cubic BaO3Ti(211) surface in Pm-3m, cubic / band alignment (HSE06, as a correction to r²SCAN+rVV10) (remark: the crystal distorts in a learned potential) / CBM energy above the H⁺/H₂ level at pH 7 (HSE06) 0.43 eV / HSE06 driving force for water oxidation at pH 7 1.58 eV / minimum HSE06 band-edge margin of the lowest-energy surface for straddling the water redox potentials at neutral pH 0.43 eV